Compound & System & Theory & Remark & Result \\
\hline
amorphous In-Ga-Zn-O (In:Ga:Zn = 3:2:1) & O atom (bonded to 2 Ga and 1 Zn; to 1 In, 2 Ga and 1 Zn without the defect; 3.46 Å from the defect) at interstitial H (charge -1; as a hydroxyl; nearest metals Ga at 2.5 Å, In at 2.6 Å, Zn at 2.6 Å, Zn at 3.0 Å and In at 3.1 Å) & r2SCAN & such values missed their lab check; a learned potential made the glass; it may ionize in a larger cell; metals trap two of the electrons, and in HSE06 such forms are almost never as stable as charge +1; includes a lasting rearrangement of the glass & ¹⁷O C_Q 3.32 MHz; η (EFG) 0.68 \\
amorphous indium-gallium oxide (1:5 In:Ga) & O atom (neighbours Ga at 1.84 Å (which has 4 O), Ga at 1.88 Å (4 O), In at 2.26 Å (6 O); 3.8 Å from the defect) at an O vacancy holding one H (charge +1; as H on metal; the missing O was bonded to 3 Ga; nearest metals Ga at 1.5 Å, Ga at 1.9 Å, Ga at 3.4 Å, Ga at 3.6 Å and Ga at 3.6 Å) & LAK on r²SCAN geometries & such values missed their lab check; a learned potential made the glass; includes a lasting rearrangement of the glass; the sign means little, as η is near 1 & ¹⁷O C_Q -3.76 MHz; η (EFG) 0.95 \\
amorphous In-Ga-Zn-O (In:Ga:Zn = 4:1:1) & O atom (bonded to 3 In and 1 Zn; 2.65 Å from the defect) at interstitial H (charge +1; as a hydroxyl; nearest metals In at 2.7 Å, Zn at 2.7 Å, Zn at 2.8 Å, In at 2.8 Å and In at 2.9 Å) & HSE06 on r²SCAN geometries & such values missed their lab check; a learned potential made the glass & ¹⁷O C_Q 3.46 MHz \\
amorphous indium-zinc oxide (1:2 In:Zn) & O atom (bonded to 4 Zn; 3.21 Å from the defect) at an O vacancy holding one H (charge +1; as H on metal; the missing O was bonded to 4 Zn; nearest metals Zn at 1.9 Å, Zn at 1.9 Å, Zn at 2.4 Å, Zn at 3.1 Å and Zn at 3.2 Å) & LAK on r²SCAN geometries & such values missed their lab check; a learned potential made the glass; the sign means little, as η is near 1 & ¹⁷O C_Q -1.94 MHz \\